KSbOSe in Cc / r2SCAN+rVV10 shifted to the HSE06 gap / RI at 589 nm (almost normal to the bc plane) 2.30 / refractive index for 589 nm light polarised parallel to the b-axis 2.40 / principal refractive index at 589 nm (axis inclined 5° to c) 2.65
CsErTa6Cl18 in P-31c / r2SCAN+rVV10 shifted to the HSE06 gap / ordinary refractive index at 589 nm 2.81 / refractive index along the c axis at 589 nm 1.87
Tl2CdSnBr6 in R3 / r2SCAN+rVV10 shifted to the HSE06 gap / ordinary refractive index at 589 nm 2.39 / refractive index along the c axis at 589 nm 2.32
Na4Y3NpSe8 in R-3m, #166 / r2SCAN+rVV10 shifted to the HSE06 gap / ordinary refractive index at 589 nm 2.75 / refractive index along the c axis at 589 nm 2.34
Ba2RhOF6 in Cc, #9 / r2SCAN shifted to the HSE06 gap / refractive index along the c axis at 589 nm 1.98 / index of refraction for 589 nm light polarized perpendicular to the bc-plane 1.69 / refractive index for 589 nm light polarised parallel to the b-axis 1.74
Cs2CaCdBi2 in P-4m2 / r2SCAN+rVV10 shifted to the HSE06 gap / ordinary refractive index at 589 nm 3.73 / refractive index along the c axis at 589 nm 3.68
KMgAsI6 in P312, #149 / r2SCAN+rVV10 shifted to the HSE06 gap / ordinary refractive index at 589 nm 2.57 / refractive index along the c axis at 589 nm 2.45
BaMgRu2O8 in P-3, #147 / r2SCAN shifted to the HSE06 gap / ordinary refractive index at 589 nm 2.20 / refractive index along the c axis at 589 nm 2.13
Sc2(SeO3)3·3H2O in R3c / r2SCAN shifted to the HSE06 gap / ordinary refractive index at 589 nm 1.73 / refractive index along the c axis at 589 nm 1.81
Li3PrPm2Te6 in C2/m, #12 / r2SCAN+rVV10 shifted to the HSE06 gap / refractive index n for 589 nm light polarised normal to (001) 3.14 / refractive index for 589 nm light polarised parallel to the b-axis 3.36 / index of refraction for a-polarized light (589 nm) 3.36
Ra3CaTa2O9 in P-3m1, #164 / r2SCAN shifted to the HSE06 gap / ordinary refractive index at 589 nm 2.08 / refractive index along the c axis at 589 nm 2.05
Ba2Pb3O8 in C2/m / r2SCAN shifted to the HSE06 gap / refractive index at 589 nm for light polarized at 4° to a 2.10 / refractive index approximately perpendicular to (001) at a wavelength of 589 nm 2.16 / refractive index for 589 nm light polarised parallel to the b-axis 2.17
CaAg(SeO3)2 in C2/c, #15 / r2SCAN shifted to the HSE06 gap / RI at 589 nm (almost normal to the bc plane) 2.50 / RI at 589 nm (vibration direction 7° from b) 1.92 / principal refractive index at 589 nm (axis inclined 10° to c) 2.27
C11H18N2O3S2 in P-1, #2 / r2SCAN+rVV10 shifted to the HSE06 gap / principal refractive index at 589 nm (axis inclined 49° to c) 1.61 / principal refractive index at 589 nm (axis inclined 42° to c) 1.77 / refractive index at 589 nm for light polarized at 24° to a 1.88
HgBeTe2 in I-42d, #122 / r2SCAN shifted to the HSE06 gap + spin-orbit coupling / ordinary refractive index at 589 nm 3.65 / refractive index along the c axis at 589 nm 3.39
Rb3KZn2Pb2 in Pm / r2SCAN shifted to the HSE06 gap / refractive index at 589 nm for light polarized at 35° to a 2.40 / refractive index for 589 nm light polarised parallel to the b-axis 4.59 / principal refractive index at 589 nm (axis inclined 52° to c) 4.95
Sr3MgGe2O8 in C2/c, #15 / r2SCAN shifted to the HSE06 gap / index of refraction for a-polarized light (589 nm) 1.78 / refractive index for 589 nm light polarised parallel to the b-axis 1.79 / refractive index along the c axis at 589 nm 1.80
Sr2MgCl6 in P21/c / r2SCAN+rVV10 shifted to the HSE06 gap / principal refractive index at 589 nm (axis inclined 18° to c) 1.75 / refractive index at 589 nm for light polarized at 52° to a 1.76 / refractive index for 589 nm light polarised parallel to the b-axis 1.77
GaSI in Pca2_1, #29 / r2SCAN shifted to the HSE06 gap + spin-orbit coupling / index of refraction for a-polarized light (589 nm) 2.23 / refractive index for 589 nm light polarised parallel to the b-axis 2.46 / refractive index along the c axis at 589 nm 2.29
Al2CrO5 in C2/c, #15 / r2SCAN+U shifted to the HSE06 gap / refractive index for 589 nm light polarised parallel to the b-axis 2.34 / principal refractive index at 589 nm (axis inclined 23° to c) 2.34 / refractive index at 589 nm for light polarized at 44° to a 2.73
ordered Rb0.5K0.5NaTe in P4mm, #99 / r2SCAN+rVV10 shifted to the HSE06 gap / ordinary refractive index at 589 nm 2.16 / refractive index along the c axis at 589 nm 2.19
Rb4U3Si4O17 in C2/m / r2SCAN+U shifted to the HSE06 gap / refractive index for 589 nm light polarised parallel to the b-axis 1.69 / index of refraction for 589 nm light polarized perpendicular to the bc-plane 1.73 / refractive index along the c axis at 589 nm 1.89
C22H32NiO4P2S4 in P-1, #2 / r2SCAN+rVV10 shifted to the HSE06 gap / refractive index at 589 nm for light polarized at 20° to a 1.69 / principal refractive index at 589 nm (axis inclined 57° to c) 1.80 / RI at 589 nm (vibration direction 25° from b) 1.85
PtH2Cl6 in C2/c, #15 / r2SCAN+rVV10 shifted to the HSE06 gap / RI at 589 nm (almost normal to the bc plane) 2.05 / refractive index for 589 nm light polarised parallel to the b-axis 2.12 / principal refractive index at 589 nm (axis inclined 3° to c) 2.28
Y3RhO6 in R-3, #148 / r2SCAN shifted to the HSE06 gap / ordinary refractive index at 589 nm 2.09 / refractive index along the c axis at 589 nm 2.04
Mg2H3F in Cmcm, #63 / r2SCAN shifted to the HSE06 gap / index of refraction for a-polarized light (589 nm) 1.73 / refractive index for 589 nm light polarised parallel to the b-axis 1.66 / refractive index along the c axis at 589 nm 1.72
ZnSiTeO6 in P-31c, #163 / r2SCAN shifted to the HSE06 gap / ordinary refractive index at 589 nm 1.94 / refractive index along the c axis at 589 nm 1.84
GdOBr in P4/nmm / r2SCAN+rVV10 shifted to the HSE06 gap / ordinary refractive index at 589 nm 2.06 / refractive index along the c axis at 589 nm 1.98
BaLa2PtO5 in P4/mbm, #127 / r2SCAN shifted to the HSE06 gap / ordinary refractive index at 589 nm 2.28 / refractive index along the c axis at 589 nm 2.32
Sr2NpO5(OH) in P1, #1 / r2SCAN shifted to the HSE06 gap / refractive index at 589 nm for light polarized at 32° to a 1.93 / RI at 589 nm (vibration direction 51° from b) 2.06 / principal refractive index at 589 nm (axis inclined 33° to c) 2.07
SrGe(BO3)2 in R-3, #148 / r2SCAN shifted to the HSE06 gap / ordinary refractive index at 589 nm 1.75 / refractive index along the c axis at 589 nm 1.68
MnGaF5 in Immm / r2SCAN+U shifted to the HSE06 gap / index of refraction for a-polarized light (589 nm) 1.46 / refractive index for 589 nm light polarised parallel to the b-axis 1.45 / refractive index along the c axis at 589 nm 1.47